Simulation summary

Formula  Symmetry  Method  Result
Hf4Sb2AsP  P-3m1  DFT-r2SCAN  elastic constant (C11) 181 GPa; elastic constant (C12) 84.4 GPa; elastic constant (C13) 97.7 GPa; elastic constant (C33) 207 GPa; elastic constant (C44) 116 GPa; elastic constant (C14) -4.2 GPa
SrTa4S8  P-1  r2SCAN+rVV10  elastic constant (C24) 0.0 GPa; elastic constant (C25) -0.6 GPa; elastic constant (C26) 0.0 GPa; elastic constant (C34) 0.0 GPa; elastic constant (C35) 0.5 GPa; elastic constant (C36) 0.0 GPa
YIrSb  Pnma  DFT-r2SCAN  elastic constant (C11) 189 GPa; elastic constant (C12) 76.7 GPa; elastic constant (C13) 83.4 GPa; elastic constant (C22) 219 GPa; elastic constant (C23) 150 GPa; elastic constant (C33) 215 GPa
Mo3S4  P-1  DFT-r2SCAN  elastic constant (C24) -16.2 GPa; elastic constant (C25) -2.4 GPa; elastic constant (C26) -2.6 GPa; elastic constant (C34) 29.0 GPa; elastic constant (C35) 1.7 GPa; elastic constant (C36) 1.7 GPa